Formula, Symmetry, Method, Result
MgHe2TiF6, Fm-3m, DFT-r2SCAN, calculated density 2.811 g/cm^3; mean NN distance 2.053 Å; lattice parameter along the a axis 7.713 Å; mean distance d_avg of the 6 nearest atoms from the Mg site 1.986 Å
barium strontium magnesium sulfide Ba2SrMgS4, P2/m, DFT-r2SCAN, calculated density 3.863 g/cm^3; mean NN distance 2.933 Å; lattice parameter along the a axis 7.385 Å; cell length b 4.278 Å; cell parameter along the c axis 7.425 Å; β (conventional cell) 109.3 degrees
Na3Br2Cl, Cmcm, DFT-r2SCAN, calculated density 2.929 g/cm^3; mean NN distance 2.887 Å; lattice parameter along the a axis 12.19 Å; cell length b 7.031 Å; cell parameter along the c axis 6.992 Å; mean distance d_avg of the 6 nearest atoms from the Na site 2.926 Å
GaAsO3, R3m, DFT-HSE06, calculated density 5.095 g/cm^3; mean NN distance 1.824 Å; lattice parameter along the a axis 5.455 Å; cell parameter along the c axis 7.308 Å; mean distance d_avg of the 6 nearest atoms from the Ga site 2.036 Å
Lu2Co2Al, Immm, DFT-r2SCAN, calculated density 9.607 g/cm^3; mean NN distance 2.571 Å; lattice parameter along the a axis 3.946 Å; cell length b 5.352 Å; cell parameter along the c axis 8.099 Å; mean distance d_avg of the 10 nearest atoms from the Co site 2.728 Å
Sn3Ge4C3, Cm, DFT-r2SCAN, calculated density 6.345 g/cm^3; mean NN distance 2.160 Å; cell parameter along the c axis 5.161 Å; β (conventional cell) 102.7 degrees
gallium niobium fluoride GaNbF6, Fm-3m, DFT-HSE06, calculated density 2.435 g/cm^3; mean NN distance 1.992 Å; lattice parameter along the a axis 9.104 Å; mean distance d_avg of the 6 nearest atoms from the Ga site 2.654 Å
Ag2CdSiSe2S2, Pc, DFT-HSE06, calculated density 4.965 g/cm^3; mean NN distance 2.328 Å; lattice parameter along the a axis 6.740 Å; cell length b 7.273 Å; cell parameter along the c axis 10.35 Å; β (conventional cell) 130.3 degrees
Pt-Al compound Pt2Al, Fm-3m, DFT-r2SCAN, calculated density 14.38 g/cm^3; mean NN distance 2.501 Å; lattice parameter along the a axis 5.775 Å; mean distance d_avg of the 4 nearest atoms from the Pt site 2.501 Å
rubidium sodium arsenide Rb3Na3As2, R-3m, DFT-HSE06, calculated density 2.612 g/cm^3; mean NN distance 3.138 Å; lattice parameter along the a axis 6.496 Å; cell parameter along the c axis 24.80 Å; mean bond length at the Rb site for 13-fold coordination 4.064 Å
SnInLiTe3Se, P1, DFT-HSE06, calculated density 4.961 g/cm^3; mean NN distance 2.659 Å; lattice parameter along the a axis 6.209 Å; cell length b 6.305 Å; cell parameter along the c axis 7.397 Å; mean distance d_avg of the 4 nearest atoms from the Li site 2.765 Å
Sr-Rh-Zn compound Sr2RhZn, R3m, DFT-r2SCAN, calculated density 4.391 g/cm^3; mean NN distance 2.857 Å; lattice parameter along the a axis 4.334 Å; cell parameter along the c axis 23.96 Å; mean distance d_avg of the 3 nearest atoms from the Rh site 2.502 Å